{"compound": "oxygen vacancy (V_O) close to the interface between amorphous SiO₂ and amorphous InGaZnO₄", "system": "0.7 Å from interface 2 in a-InGaZnO₄, coordinated by 1 In, 1 Si and 1 Zn", "method": "HSE06", "remark": "one site in one model", "total spin magnetization in charge state +1 [μB]": 1, "shortest Zn-In internuclear distance across the vacancy with the defect in charge state +1 [Å]": 3.39, "highest Hirshfeld atomic spin density, on In, q = +1 [μB]": 0.42}
{"compound": "N on C's site with added H near the interface of SiO2 on 4H-SiC(11-20)", "system": "2.4 Å into the 4H-SiC from interface 1", "method": "HSE06", "remark": "one site in one model; the passivant doesn't stay bonded at the defect; its depth differs with its charge", "total spin magnetization in charge state +2 [μB]": 0.00}